compound	space group	system	functional	remark	result	measured
cubic HgAg3	Pm-3m	-	PBE+SOC	-	density of states within about 0.2 eV of the Fermi level 0.288 states/eV per atom; mean Fermi velocity 11.42 10⁵ m/s	-
NbTi2Al6	C222	on the lattice of NbW2Al6	DFT-PBEsol	-	density of states within about 0.2 eV of the Fermi level 1.074 states/eV per atom	-
hexagonal LiAl3	P63/mmc	same cell size and shape as LiZn3	rSCAN	doubtful	density of states within about 0.2 eV of the Fermi level 0.322 states/eV per atom	-
MoReSe4	P-6m2	on the lattice of MoReS4	rev-vdW-DF2	-	density of states within about 0.2 eV of the Fermi level 0.463 states/eV per atom	-
hcp nickel	P63/mmc	-	WC	-	density of states within about 0.2 eV of the Fermi level 2.045 states/eV per atom; spin polarisation near the Fermi level -83.22 %; largest spin moment on one atom 0.681 μB	Ni (fcc, Fm-3m): ordered moment 0.6 μB (for Ni, 0 K, neutron diffraction)
orthorhombic TiNbSiGe	Pmm2	ε_biax = +1% in the (001) plane	RPBE	-	density of states within about 0.2 eV of the Fermi level 0.557 states/eV per atom	-
BiAlPAs	Pmm2	on the lattice of InAlPAs	DFT-PBE	-	density of states within about 0.2 eV of the Fermi level 0.194 states/eV per atom; mean Fermi velocity 6.002 10⁵ m/s	-
hexagonal YGa2	P6/mmm	+1.5% uniaxial deformation along [0001]	LAK	-	density of states within about 0.2 eV of the Fermi level 0.362 states/eV per atom; mean Fermi velocity 6.980 10⁵ m/s; energy relative to the unstrained cell 0.679 meV/atom; uniaxial stress, positive in tension 1.165 GPa	-